{"compound": "C vacancy near the SiO₂/SiC (4H) interface on the polar faces, structure model 3", "system": "5.8 Å into 4H-SiC from interface 2 (C face, (0001̄), 4H-SiC/SiO₂), site bonded to 4 Si", "method": "DFT-r2SCAN", "remark": "one site in one model; shallow levels aren't counted", "lowest-formation-energy charge state with the Fermi level at the valence band edge of 4H-SiC [e]": 2, "stable charge state for EF at the 4H-SiC conduction band minimum [e]": -2}